Computed values

When lithium metaniobate (LiNbO3) in Amm2, No. 38 is calculated with DFT (PBE), the calculated E_g is 2.63 eV. In the lab, LiNbO3 (R3c) shows a band gap of 4.0 eV (approximate).
When rock-salt sodium hydride is calculated with PBE0@PBE, the calculated E_g is 5.55 eV.
We ran PBE0@PBE on GaAlBP3 in C2221, No. 20 and found that its calculated E_g is 2.52 eV.
We ran DFT (PBEsol) on B7P3Sb4 in R3m, No. 160 and found that its calculated E_g is 0.17 eV.
We ran DFT (LDA) on Hf2ZrS5Te in P3m1, No. 156 ((0001) biaxial strain, ε = +1.6%) and found that its calculated E_g is 0.00 eV.
When YSc4AlN6 in Pm, No. 6 (shear strain of +3.6% between the [001] and [010] directions) is calculated with hybrid DFT (HSE06), the calculated E_g is 1.14 eV.
We ran hybrid DFT (HSE06) on B2Al3P2As3 in Imm2 and found that its calculated E_g is 1.11 eV.
When TaMo in R-3m, No. 166 (biaxially strained by +4.5% in the (0001) plane, cell otherwise fixed) is calculated with rev-vdW-DF2, the calculated E_g is 0.00 eV.
We ran DFT (PBEsol) on L10 NiCu ((001) biaxial strain, ε = -0.8%) and found that its calculated E_g is 0.00 eV.
We ran DFT (PBEsol) on ordered SrZr0.5Hf0.5O3 in P4/mmm, No. 123 and found that its calculated E_g is 3.42 eV.
We ran HSE06@PBE on Ge2ZrSnO6 in P4/mmm and found that its calculated E_g is 2.89 eV.
We ran HSE06@PBE on HfSiC2 in P3m1 (P3m1 order with 25% unlike pairs) and found that its calculated E_g is 1.88 eV.
When an isolated sheet of CrMoO6 (in-plane ε_xx = ε_yy = -0.5%) is calculated with DFT (PBEsol), the calculated E_g is 1.19 eV.
When ZnSnO2 in P4/nmm, No. 129 is calculated with PBE+D3(BJ), the calculated E_g is 1.28 eV.
We ran GW (G0W0 from PBE) on potassium aluminium tetrafluoride (KAlF4) in Cmmm, No. 65 and found that its calculated E_g is 11.00 eV.
When TaSTe in R3m (on the lattice of ReSTe) is calculated with SCAN, the calculated E_g is 0.00 eV.